r2SCAN gives the (130) surface of Ba3SrO4 (Cmmm) (ending in half a plane of Ba over O, from the bulk band edges) an electron affinity of 0.12 eV.
HSE06 gives the (011) surface of Ba3AlO4F (Pnma) (ending in F over Ba, from the bulk band edges) an electron affinity of -1.38 eV.
HSE06 predicts that the (101) surface of BaS2O7 (P-1) (ending in O over O, from the bulk band edges) has an electron affinity of 2.00 eV.
r2SCAN+rVV10 gives the (10-1) surface plane of CuZn(OH)3Cl (P21/m, No. 11) (outermost layer Zn, subsurface Cl, from the bulk band edges) an electron affinity of 4.66 eV.
r2SCAN predicts that the (10-11) surface of LaInO3 (P63/mmc) (ending in half a plane of La over 2 O, from the bulk band edges) has an electron affinity of 2.22 eV.
HSE06 predicts that the (101) surface of Ba2TaO5 (Pnma) (ending in 2 O over Ba, from the bulk band edges) has an electron affinity of 3.98 eV.
HSE06 predicts that the (010) surface plane of ordered Mg0.5Cd0.5Te (Pmc21, No. 26) (outermost layer MgTe, subsurface CdTe, from the bulk band edges) has an electron affinity of 3.65 eV.
HSE06 gives the (010) surface plane of ordered AgTe0.5Se0.5S (Cc, No. 9) (outermost layer S, subsurface Ag, from the bulk band edges) an electron affinity of 4.37 eV.
r2SCAN predicts that the (001) surface plane of scheelite-type ScVO4 (I41/a, No. 88) (outermost layer 2 O, subsurface ScV, from the bulk band edges) has an electron affinity of 5.28 eV.
r2SCAN gives the (010) surface plane of ordered Mg0.25Zn0.75S (Pm, No. 6) (outermost layer MgZnS2, subsurface Zn2S2, from the bulk band edges) an electron affinity of 3.20 eV.
HSE06 predicts that the (112) surface of Ti2Pt2GaSb (I-42d) (ending in Ti over Ti and 2 Pt, from the bulk band edges) has an electron affinity of 2.77 eV.
r2SCAN gives the (001) surface plane of calcium lead uranium oxide (CaPb2UO6) (P21/c, No. 14) (outermost layer PbO, subsurface O, from the bulk band edges) an electron affinity of 3.67 eV.
HSE06 gives the (110) surface plane of melilite-type Ba2ZnGe2OS6 (outermost layer half a plane of Zn, subsurface 2 S, from the bulk band edges) an electron affinity of 3.07 eV.
r2SCAN gives the (101) surface plane of Cu2MgGeSe4 (I-42m, No. 121) (outermost layer Se, subsurface Ge, from the bulk band edges) an electron affinity of 4.93 eV.
HSE06 predicts that the (100) surface plane of barium samarium osmium oxide (Ba2SmOsO6) (Fm-3m, No. 225) (outermost layer O, subsurface 2 Ba, from the bulk band edges) (remark: 4f levels left out) has an electron affinity of 1.69 eV.
HSE06 predicts that the (110) surface plane of zinc gallium aluminum oxide (ZnGaAlO4) (Imma, No. 74) (outermost layer half a plane of Zn, subsurface 2 O, from the bulk band edges) has an electron affinity of 2.46 eV.
r2SCAN predicts that the (100) surface of BaSrCuO3 (C2/m) (ending in BaSrO2 over Cu2O2, from the bulk band edges) has an electron affinity of 1.21 eV.
HSE06 predicts that the (110) surface plane of ordered AgGa0.5Al0.5S2 (I-4, No. 82) (outermost layer S, subsurface AgAl, from the bulk band edges) has an electron affinity of 4.02 eV.
r2SCAN predicts that the (010) surface plane of GaSbO4 (Cmmm, No. 65) (outermost layer O, subsurface GaSbO2, from the bulk band edges) has an electron affinity of 6.25 eV.
HSE06 gives the (10-11) surface plane of yttrium scandium oxide (YScO3) (R-3, No. 148) (outermost layer O, subsurface Sc, from the bulk band edges) an electron affinity of 0.46 eV.
r2SCAN gives the (111) surface plane of half-Heusler TiIrSb (outermost layer Sb, subsurface Ir, from the bulk band edges) an electron affinity of 3.82 eV.
HSE06 gives the (01-18) surface plane of ordered Cd0.5Zn0.5Te0.5Se0.5 (R3m, No. 160) (outermost layer CdSe, subsurface ZnTe, from the bulk band edges) an electron affinity of 4.32 eV.
r2SCAN+rVV10 predicts that the (110) surface plane of mercury beryllium telluride (Hg2BeTe3) (Cmc21, No. 36) (outermost layer HgBeTe, subsurface Te, from the bulk band edges) has an electron affinity of 4.31 eV.
HSE06 predicts that the (001) surface plane of ordered ZnSe0.2S0.8 (I-4m2, No. 119) (outermost layer half a plane of Zn, subsurface S, Zn, S, Zn and Se, from the bulk band edges) has an electron affinity of 3.03 eV.
HSE06 gives the (01-18) surface plane of ordered Mg0.5Hg0.5S (R3m, No. 160) (outermost layer HgS (out of MgHgS2), subsurface MgHgS2, from the bulk band edges) an electron affinity of 4.87 eV.
HSE06 predicts that the (011) surface of Ba6As2PN (P21/c) (ending in half a plane of Ba over Ba, from the bulk band edges) has an electron affinity of 1.79 eV.
HSE06 predicts that the (0001) surface plane of Sc2CF2 (R-3m, No. 166) (outermost layer F, subsurface Sc, from the bulk band edges) has an electron affinity of 3.39 eV.
r2SCAN+U predicts that the (010) surface plane of βII-Li2FeSiO4 (outermost layer 2 Li, subsurface 2 O, from the bulk band edges) has an electron affinity of 1.28 eV.
HSE06 gives the (01-12) surface plane of SrNi2(AsO4)2 (R-3, No. 148) (outermost layer O, subsurface Ni, from the bulk band edges) an electron affinity of 3.08 eV.
r2SCAN predicts that the (001) surface plane of barium copper thorium sulfide (Ba2Cu2ThS5) (C2/m, No. 12) (outermost layer S, subsurface Th, from the bulk band edges) has an electron affinity of 3.31 eV.
r2SCAN predicts that the (201) surface of CuO (P42/mmc) (ending in O over Cu, from the bulk band edges) has an electron affinity of 5.52 eV.
r2SCAN+rVV10 gives the (100) surface plane of Ag2GeTe3 (Cmc21, No. 36) (outermost layer AgTe, subsurface GeTe, from the bulk band edges) an electron affinity of 4.60 eV.